Computed values

## As₄SSe₅ (#12)
r²SCAN results
⟨d_NN⟩ (As site, 6-fold coordination): 2.738 Å

## AsLuO₄ (#14)
HSE results
⟨d_NN⟩ (As site, 6-fold coordination): 1.841 Å